crystal & symmetry & system & method & remark & result \\
\hline
InGaAs2 & - & recoiling In atom, CuAu-ordered zinc blende structure, bonded to 4 As, 144-atom cell at 0 K, kicked about 3° off [001], 50° from pointing at a bonded neighbour, on a line that passes 2.0 Å from the As atom 1.7 Å ahead, one trajectory after a recoil of 18.8 eV & r²SCAN molecular dynamics & - & PKA kinetic energy at t = 74.12 fs 6.85 eV; PKA kinetic energy at t = 112.09 fs 0.13 eV; PKA kinetic energy at t = 166.35 fs 0.01 eV; PKA kinetic energy at t = 254.4 fs 0.01 eV; PKA kinetic energy at t = 375.89 fs 0.02 eV; PKA kinetic energy at t = 563.39 fs 0.18 eV \\
InGaZnO4 & - & recoiling O atom, layered, Ga/Zn-ordered structure, axes b < a < c, bonded to 2 Ga and 2 Zn, 182-atom cell at 0 K, kicked about 3° off [-100], 58° from pointing at a bonded neighbour, on a line that passes 0.5 Å from the Ga atom 3.9 Å ahead, one trajectory after a recoil of 24.8 eV & r²SCAN molecular dynamics & may be off, as a trajectory didn't conserve energy well & PKA kinetic energy at t = 27.81 fs 7.46 eV; PKA kinetic energy at t = 41.12 fs 5.77 eV; PKA kinetic energy at t = 62.54 fs 2.44 eV; PKA kinetic energy at t = 94.19 fs 0.34 eV; PKA kinetic energy at t = 138.45 fs 0.14 eV; PKA kinetic energy at t = 207.8 fs 0.11 eV \\
AlSb & F-43m, No. 216 & Sb PKA, struck atom bonded to 4 Al, 14.3 eV transferred, single event, 144 atoms per cell, 0 K, initial momentum along [0.32 -0.48 1], 26° off the direction to a bonded atom, Al lying 2.4 Å downrange at a lateral offset of 1.2 Å & r²SCAN molecular dynamics & - & PKA kinetic energy at t = 863.39 fs 0.42 eV; PKA kinetic energy at t = 1291.92 fs 0.12 eV \\
GaP & F-43m, No. 216 & Ga PKA, struck atom bonded to 4 P, 17.2 eV transferred, single event, 144 atoms per cell, 0 K, initial momentum along [-1 -0.72 0.65], 11° off the direction to a bonded atom, P lying 2.3 Å downrange at a lateral offset of 0.5 Å & r²SCAN molecular dynamics & - & PKA kinetic energy at t = 59.14 fs 1.24 eV; PKA kinetic energy at t = 85.96 fs 0.81 eV; PKA kinetic energy at t = 131.19 fs 0.08 eV; PKA kinetic energy at t = 197.68 fs 0.57 eV; PKA kinetic energy at t = 290.87 fs 0.80 eV; PKA kinetic energy at t = 436.85 fs 0.13 eV \\
Sb2Te3 & - & Sb PKA, tetradymite structure, primary knock-on atom coordinated by 6 Te, 140-atom simulation cell at 0 K with the r2SCAN+rVV10 lattice, Miller-Bravais recoil direction [-1 0.39 0.61 0.14], 19° from the nearest bond direction, straight-line path passing 1.0 Å from the Te atom 2.8 Å ahead, single 20.6 eV recoil event & r²SCAN molecular dynamics & - & PKA kinetic energy at t = 6.94 fs 20.15 eV; PKA kinetic energy at t = 10.94 fs 19.20 eV; PKA kinetic energy at t = 15.07 fs 17.25 eV; PKA kinetic energy at t = 24.51 fs 9.08 eV; PKA kinetic energy at t = 34.26 fs 4.67 eV; PKA kinetic energy at t = 52.62 fs 4.13 eV \\
HfO2 & - & Hf PKA, monoclinic baddeleyite, a < b < c, β = 99°, bonded to 7 O, 192-atom supercell at 0 K, recoil along [0.39 -0.19 -1], 57° from pointing at a bonded neighbour, impact parameter 1.2 Å to the O atom 3.5 Å ahead, single trajectory at 42.8 eV recoil energy & r²SCAN molecular dynamics & may be off, as a trajectory didn't conserve energy well & PKA kinetic energy at t = 9.58 fs 39.27 eV; PKA kinetic energy at t = 12.94 fs 37.67 eV; PKA kinetic energy at t = 18.12 fs 36.17 eV; PKA kinetic energy at t = 27.06 fs 34.26 eV; PKA kinetic energy at t = 41.68 fs 16.87 eV; PKA kinetic energy at t = 60.88 fs 7.32 eV \\